DFT results

Calculations on orthorhombic Bi1 Sc5 Te4 (space group Immm) with r²SCAN+rVV10 yield a g(EF) of 0.66 per eV per atom.
With r2SCAN, we obtain for orthorhombic Ir1 Pt1 Rh1 Ti1 (space group Pmmm) a g(EF) of 0.43 per eV per atom.
Calculations on monoclinic Ba3 Cu2 O9 Ru1 (space group C2/m) with r²SCAN+U yield a g(EF) of 0.38 per eV per atom.
Calculations on monoclinic O19 Ru4 Sr7 (space group C2/m) with r2SCAN yield a g(EF) of 0.41 per eV per atom.